First-principles data

When the CuYCaSe₃ (0 1 0) surface (Cmcm) (Ca termination above 2 Se, from the bulk band edges) is calculated with DFT (r2SCAN), the IP is 3.62 eV. When the (11-1) surface of LuBiO3 (C2/c) (ending in O over BiO2, from the bulk band edges) is calculated with DFT (r2SCAN), the IP is 6.66 eV. When the SRO (1 1 0) surface (Cm) (Sr termination above O and Sr, from the bulk band edges) is calculated with DFT (r2SCAN), the IP is 2.76 eV. We ran hybrid DFT (HSE06) on the hexagonal gadolinium(III) oxide (101̄1) surface (P3̄m1) (a half-occupied layer of O termination above Gd, from the bulk band edges) and found that its IP is 6.71 eV. When the α-zinc metaphosphate (0 1 0) surface (C2/c) (2 O termination above Zn, from the bulk band edges) is calculated with hybrid DFT (HSE06), the IP is 11.15 eV. When the ordered PbZr₀.₅Ti₀.₅O₃ (1 1 0) surface (I4mm) (ZrTiO₄ termination above Pb₂O₂, from the bulk band edges) is calculated with DFT (r2SCAN), the IP is 5.22 eV. When SiO2 (amorphous) is measured, the ionisation energy is 9.4 eV. When the silicon dioxide (112̄2) surface (P6₂22) (O termination above Si, from the bulk band edges) is calculated with hybrid DFT (HSE06), the IP is 9.94 eV. We ran hybrid DFT (HSE06) on the holmium niobate (1 1 0) surface (C2/c) (HoO termination above O, from the bulk band edges) (remark: 4f levels left out) and found that its IP is 6.43 eV. When the Zn₄OS₃ (1 1 0) surface (P4̄3m) (Zn termination above 2 S, from the bulk band edges) is calculated with DFT (r2SCAN), the IP is 6.58 eV. When the TiCu₄Se₄ (1 0 1) surface (I4̄2m) (a half-occupied layer of Cu termination above Se, Cu, Se and CuTi, from the bulk band edges) is calculated with hybrid DFT (HSE06), the IP is 5.31 eV. We ran hybrid DFT (HSE06) on the CoC₄N₂H₄Cl₂ (0 1 0) surface (Cmmm) (2 H termination above Cl, from the bulk band edges) and found that its IP is 6.62 eV. We ran r2SCAN+rVV10 on the ordered CdSe₀.₅S₀.₅ (1 1 0) surface (I4̄2d) (Cd₂SeS termination above Cd₂SeS, from the bulk band edges) and found that its IP is 6.14 eV. When the perovskite calcium metaplumbate (1 0 0) surface (2 O termination above CaO, from the bulk band edges) is calculated with hybrid DFT (HSE06), the IP is 7.27 eV. We ran DFT (r2SCAN) on the IrNa₂K₂O₄ (0 1 0) surface (P2₁/c) (2 O termination above 2 Na, from the bulk band edges) and found that its IP is 3.67 eV. We ran hybrid DFT (HSE06) on the HfBaN₂ (1 0 1) surface (P4/nmm) (Ba termination above N, from the bulk band edges) and found that its IP is 2.96 eV. When the Sr₂Sb₂O₅ (1 0 0) surface (Pnma) (O termination above 2 Sb, from the bulk band edges) is calculated with DFT (r2SCAN), the IP is 5.25 eV.